DFT results

Compound; System; Theory; Remark; Result
otherwise H-covered Ge(001)-2×1; reaction I* + H* → HI(g) (recombinative desorption) at facing atoms of two dimer rows (Ge-I and Ge-H), 2.56 nm² cell; RPBE//r2SCAN+rVV10; "r2SCAN+rVV10 missed its lab check on barriers; no saddle was found"; energy barrier 2.13 eV
amorphous SiO2 with 2.1 OSiMe3 and 2.1 OH per nm²; etch step (*O)3Si(OSi(CH3)3) + HF(g) + HF(g) → (*O)2SiF(OSi(CH3)3) + *OH + HF(g) (HF breaking the Si-O back bond, with a second HF as the proton's relay), at the Si that starts bonded to O at 1.60, O at 1.60, O at 1.66 and O at 1.66 Å, whose 1.66 Å bond breaks, 1.45 nm² cell; HSE06-D3(BJ)//r2SCAN+rVV10; "r2SCAN+rVV10 missed its lab check on barriers; one patch of a glass that a learned potential made; one site of one small amorphous model; the reference surface relaxed to a lower form"; "activation barrier relative to the adsorbed reactants 1.01 eV; saddle-point energy relative to the separated-reactant asymptote 0.10 eV; backward activation energy Ea,b (adsorbed products as reference) 1.37 eV"
bare HfO2(-111) in the monoclinic phase; "reaction AlMe2* → AlMe* + Me* (further dissociation; following AlMe3 → AlMe2* + Me*; the grafted Al is bonded to two O of the surface), simulation cell of area 1.31 nm²"; rev-vdW-DF2//r2SCAN+rVV10; not checked against measurements; "energy barrier 0.85 eV; Ea,rev 0.01 eV"
β-Si3N4 (0001) surface with NH2 and NH densities of 6.0 and 6.0 nm⁻², respectively; reaction N-H* + HfCl4 → N-HfCl3* + HCl (first ligand exchange), surface supercell of 1.50 nm²; rev-vdW-DF2//r2SCAN+rVV10; "r2SCAN+rVV10 missed its lab check on barriers; a higher saddle may lie on the way; a lower path may exist"; activation barrier relative to the adsorbed state 0.92 eV
Si(100) 2×1 with both atoms of every dimer bearing one I; etch step (*Si)2(*SiI)SiI → the surface without it + SiI2(g) (SiI2 leaving, with its neighbour's I), cell area 1.18 nm²; r2SCAN+rVV10; "this method missed its lab check on barriers; for the first to leave a perfect terrace; includes the strain of a crowded layer; the saddle may be that of another motion"; reaction barrier 4.38 eV
clean GaAs(111)B-(2×2) surface; reaction GaCl3(g) → GaCl2* + Cl* (dissociative adsorption) at two atoms of one trimer (bare As and bare As), surface supercell of 1.66 nm²; r2SCAN+rVV10; this method missed its lab check on barriers; "activation barrier relative to the adsorbed state 1.27 eV; ΔETS with reactants at infinite separation as reference 0.38 eV; Ea,rev 0.74 eV"
Si0.5Ge0.5(100)(2×1) with one F per dimer atom; "etch step F2(g) → F (on a further Si and a further Ge) + F (on the site's own Ge), with the surface's Si-Ge parted (the first reaction of F2 near the Ge-Ge back bond of (*Ge)GeF3; once the site has reacted with 2 F2), cell area 1.22 nm²"; rev-vdW-DF2//r2SCAN+rVV10; "r2SCAN+rVV10 missed its lab check on barriers; a lower path may exist; another bond may react more easily; one random arrangement of the alloy; the saddle may be that of another motion"; "activation barrier relative to the adsorbed state 0.03 eV; saddle-point energy relative to the separated reactants -0.06 eV; reverse reaction barrier 5.73 eV; highest overall barrier between any state and a later state on the energy profile 0.03 eV"
otherwise unpassivated GaN(10-10) surface; "reaction GaCl2* + H* → GaCl* + HCl(g) (elimination from an adsorbed fragment; the group's Cl leaves with the other site's H) at two bonded surface atoms (Ga-H and N-GaCl2), surface supercell of 1.32 nm²"; rev-vdW-DF2//r2SCAN+rVV10; "not checked against measurements; the products lie above the transition state; the saddle covers only part of the step; the surface rearranged as it relaxed"; "energy barrier 0.68 eV; ΔE‡_overall, largest rise from any state to a subsequent one, desorption step included 1.56 eV"